Simulation summary

- low-density amorphous InGaZnO4 (4.75 g/cm³), hydroxyl's O at interstitial H (charge +1): r2SCAN with half a core hole (remark: such values missed their lab check; a learned potential made the glass; some sites aren't minima in HSE06; some sites include a lasting rearrangement of the glass) centroid of the O K-edge absorption (over 528 to 548 eV, with 1 eV broadening, calibrated to ZnO's measured peak, mean over 33 sites) 540.00 eV, centroid of the O K-edge absorption (over 528 to 548 eV, with 1 eV broadening, calibrated to ZnO's measured peak, lowest of 33 sites) 539.36 eV, centroid of the O K-edge absorption (over 528 to 548 eV, with 1 eV broadening, calibrated to ZnO's measured peak, highest of 33 sites) 540.66 eV, scatter (1σ) of the centroid of the O K-edge absorption (over 33 sites) 0.31 eV, centroid of the O K-edge absorption (over 528 to 548 eV, with 1 eV broadening, calibrated to ZnO's measured peak, mean over the 4 sites where it's bonded to 1 Ga and 1 Zn) 540.16 eV, centroid of the O K-edge absorption (over 528 to 548 eV, with 1 eV broadening, calibrated to ZnO's measured peak, mean over the 4 sites where it's bonded to 2 In) 539.77 eV
- amorphous In-Ga-Zn oxide (In:Ga:Zn = 1:1:4), O atom (of those within 4 Å) whose 1s level changes most at an O vacancy (charge +2): r2SCAN with half a core hole (remark: such values missed their lab check; a learned potential made the glass; some sites include a lasting rearrangement of the glass) centroid of the O K-edge absorption (over 528 to 548 eV, with 1 eV broadening, calibrated to ZnO's measured peak, mean over the 5 sites where it's bonded to 1 In, 1 Ga and 1 Zn) 538.70 eV, centroid of the O K-edge absorption (over 528 to 548 eV, with 1 eV broadening, calibrated to ZnO's measured peak, mean over the 4 sites where it's bonded to 4 Zn) 538.73 eV, shift of the onset of the O K-edge absorption (relative to the same atom without the defect, mean over 24 sites) -0.19 eV, shift of the onset of the O K-edge absorption (relative to the same atom without the defect, lowest of 24 sites) -1.13 eV, shift of the onset of the O K-edge absorption (relative to the same atom without the defect, highest of 24 sites) 0.63 eV, scatter (1σ) of the shift of the onset of the O K-edge absorption (over 24 sites) 0.50 eV